Compound & Case & Method & Remark & Result \\
\hline
α-cristobalite SiO2(101) with 4.9 Si-H per nm² & reaction MoOCl4 → MoOCl4* (with its Mo=O added across a bond of the surface's Si, which opens), 1.63 nm² cell & r²SCAN+rVV10 & this method missed its lab check on barriers & reaction barrier from the adsorbed state 1.51 eV; ΔE‡ relative to the separated reactants 1.01 eV \\
atomic O adsorbed on Si-terminated tetragonal MoSi2(112) precovered with 16.9 Si per nm² & 1.24 nm² cell & optB88-vdW//rev-vdW-DF2 & the same calculation in rev-vdW-DF2 missed its lab check on clean surfaces; the surface itself rearranges; the layer rearranges into a lower form than its reference & energy of formation from H₂O(g) and H₂(g) -1.88 eV; coverage-induced change in adsorption energy from the clean surface (positive if weaker) -0.86 eV \\
clean NiAl(110) surface & F atom (in CF; bonded to C) of reacted CF2 (split into CF (on Al and Ni) and F (on Al)), coverage 1.08 per nm² & r²SCAN+rVV10 & other products may be lower & d_F-C 1.38 Å; vertical position with respect to the top non-H surface atom prior to adsorption 2.3 Å \\
gas-phase reaction Hacac → CH3C(O)CHCCH2 + H2O & Hacac: acetylacetone (enol) & r²SCAN-D4//PBE0-D3(BJ) & not checked against measurements & reaction enthalpy at 298 K 184.4 kJ mol⁻¹ \\